Simulation summary

When Ca3GeO in Imma (+2.25% biaxial strain in the (001) plane, other dimensions held) is calculated with HSE06 hybrid DFT, the mean nearest-neighbour (NN) spacing is 2.546 Å, the minimum distance from O to its nearest neighbors is 2.394 Å and the maximum distance from O to its first-shell neighbors is 2.422 Å.
When LaAuPd2 in R3m (on the lattice of LaAuCu2) is calculated with r2SCAN meta-GGA, the mean nearest-neighbour (NN) spacing is 2.700 Å and the average distance from the Pd site to its first coordination shell is 2.782 Å.
When 3R-tungsten(IV) sulfide in R3m, rhombohedral (+2.4% biaxial strain in (0001), no Poisson relaxation) is calculated with rev-vdW-DF2, the mean nearest-neighbour (NN) spacing is 2.435 Å, the minimum distance from W to its nearest neighbors is 2.434 Å and the maximum distance from W to its first-shell neighbors is 2.435 Å.
We ran r2SCAN meta-GGA on rhombohedral Cd7S2Se2Te3 in R3m, rhombohedral (at the lattice parameters of Hg7S2Se2Te3) and found that its mean nearest-neighbour (NN) spacing is 2.671 Å and its Cd-site bond length averaged over the 4 nearest neighbours is 2.725 Å.